At the PBE level, a (110)-oriented surface of cubic boron monoarsenide (11.8 Å film) shows an electron affinity of 4.86 eV.